Calculated properties

Compound; Case; Method; Remark; Result
bond scission in CH3NCHC(CH2)O* to give CH3NCH* and CH2CO* on NiSi(010) with a mixed Ni–Si termination (axis convention b < a < c); -; rev-vdW-DF2; not checked against measurements; reaction energy at infinite separation of the adsorbed species -0.03 eV
the reaction SiBr2* → SiBr* + Br* on Si-terminated HfSi(210) (axes b < c < a); -; r²SCAN+rVV10//rev-vdW-DF2; not checked against measurements; reaction energy at infinite separation of the adsorbed species -0.25 eV
amorphous phase of Si2N2O; reaction Si-N + H2S → Si-SH + H-N of one molecule with one Si-N bond, one representative scissile bond of 1.69 Å making angles of 121° and 139° at N, first shells: 3 N and 1 O around the attacked Si, 3 Si around the leaving N; PBE0-D3(BJ) on r²SCAN+rVV10 geometries; "the same calculation in r2SCAN+rVV10 missed its lab check on reaction energies; a learned potential made the glass; other bonds change too; the attacked bond doesn't fully break"; ΔrE relative to the infinitely separated molecule and glass, negative if exoergic 1.54 eV
amorphous phase of Hf2Si2O5N2; reaction Hf-N + H2 → Hf-H + H-N of one molecule with one Hf-N bond, d(Hf–N) = 2.05 Å at one site picked for a low product energy, attacked Hf coordination 3 N + 3 O, leaving N coordination 1 Si + 2 Hf, ∠ to bond 116° and 130°; PBE0-D3(BJ) on r²SCAN+rVV10 geometries; "the same calculation in r2SCAN+rVV10 missed its lab check on reaction energies; a learned potential made the glass; other bonds change too; the search is unsure in glasses with a metal; the attacked bond doesn't fully break"; ΔrE relative to the infinitely separated molecule and glass, negative if exoergic -0.71 eV
reaction NH* → H* + N* on Al/Co-terminated CoAl(110) precovered with 6.6 AlCl per nm²; cell cross-section 0.91 nm^2; optB88-vdW//rev-vdW-DF2; not checked against measurements; reaction energy at infinite separation of the adsorbed species 0.16 eV
surface reaction C6H6* → CHCHCHCHCHCH* over Rh(100); -; optB88-vdW//rev-vdW-DF2; not checked against measurements; reaction energy at infinite separation of the adsorbed species 0.82 eV
the reaction cyclo[CH(SiCl3)CHCHCHCH]* → (Cp)* + SiCl3* on Si-terminated Mo5Si3(110); -; RPBE//rev-vdW-DF2; not checked against measurements; reaction energy at infinite separation of the adsorbed species 0.25 eV
C2H5* → CH3* + CH2* on Ir(100); -; RPBE//rev-vdW-DF2; not checked against measurements; reaction energy at infinite separation of the adsorbed species -0.01 eV